Compound, Space group, Theory, zz component of the P electric-field-gradient tensor in its principal axis system [×10²¹ V/m²], EFG asymmetry parameter η at the P site, zz component of the Se electric-field-gradient tensor in its principal axis system [×10²¹ V/m²], EFG asymmetry parameter η at the Se site
La3PSe2, P-3m1, r²SCAN+rVV10, 0.49, 0.00, -0.24, 0.00